Computed values

LDA gives a 2D sheet of WReSeS3 (uniaxial strain of -1% parallel to the shortest primitive vector) (remark: doubtful) a workfunction of 4.44 eV.
PBEsol gives a sheet of ZrSnS2Se2 (-1% biaxial strain in its plane) (remark: doubtful) a workfunction of 6.01 eV.
r²SCAN gives a sheet of TaSSe (+3% uniaxial strain along a shortest lattice vector, other dimensions held) (remark: doubtful) a workfunction of 5.88 eV.
r2SCAN+rVV10 predicts that a 2D sheet of ordered GeS1.5Te0.5 (biaxial in-plane strain ε = +0.8%) has a workfunction of 5.44 eV.
r²SCAN predicts that a 2D sheet of PdNb2Se6 (lattice fixed to that of PdNb2S6) has a workfunction of 5.23 eV.
r²SCAN gives a sheet of FeCoPI (+1% biaxial strain in its plane) (remark: doubtful) a workfunction of 3.10 eV.
r2SCAN+rVV10 predicts that a 2D sheet of PdNb2Te6 has a workfunction of 4.87 eV.
LDA gives a 2D sheet of ordered TiSe0.75Te1.25 a workfunction of 5.23 eV.
rev-vdW-DF2 predicts that a 2D sheet of TiSnTeS3 (remark: doubtful) has a workfunction of 5.80 eV.
HSE12 gives a 2D sheet of ordered SnSe0.5Te0.5 (lattice fixed to that of Ge2SeTe) (remark: doubtful: this k-mesh is coarse for a metal) a workfunction of 3.33 eV.
PBEsol predicts that a sheet of MgGe12 has a workfunction of 4.54 eV.
LDA gives a 2D sheet of ordered Sn0.5Ge0.5Bi2Se4 (biaxial in-plane strain ε = +1%) (remark: doubtful) a workfunction of 5.83 eV.
PBEsol predicts that a 2D sheet of ZrSn3Se8 has a workfunction of 5.81 eV.
PBEsol predicts that a 2D sheet of GeSeTe (biaxial in-plane strain ε = -1%) (remark: doubtful) has a workfunction of 5.03 eV.
LDA predicts that a 2D sheet of ordered Hf0.25Zr0.25Ti0.5Se2 (in-plane uniaxial ε = +1%, ⊥ shortest lattice translation, other dimensions kept constant) (remark: doubtful) has a workfunction of 5.63 eV.
LDA predicts that a sheet of ZrSnSSe3 (+1% uniaxial strain in its plane, at right angles to a shortest lattice vector) (remark: doubtful) has a workfunction of 6.00 eV.
r²SCAN predicts that a 2D sheet of ZrSnSe4 (biaxial in-plane strain ε = +0.5%) has a workfunction of 6.22 eV.
MS2 predicts that a sheet of NbS2 (-1% uniaxial strain in its plane, at right angles to a shortest lattice vector) has a workfunction of 5.40 eV.
LDA+U gives a sheet of WSO6 (remark: doubtful) a workfunction of 9.41 eV.
WC gives a 2D sheet of InC12 (remark: doubtful) a workfunction of 3.57 eV.
r²SCAN predicts that a 2D sheet of HfTaS2Se2 (biaxial in-plane strain ε = +2.4%) has a workfunction of 5.04 eV.
LDA gives a 2D sheet of Au3Ga3Se4Te2 (lattice fixed to that of In3Ga3Se4Te2) (remark: doubtful) a workfunction of 5.63 eV.
r²SCAN predicts that a 2D sheet of ordered Hf0.5Zr0.5STe (in-plane uniaxial ε = +1.5%, ⊥ shortest lattice translation, other dimensions kept constant) (remark: doubtful) has a workfunction of 5.04 eV.
LDA gives a 2D sheet of ordered CdSe0.75Te0.25 (remark: doubtful) a workfunction of 5.03 eV.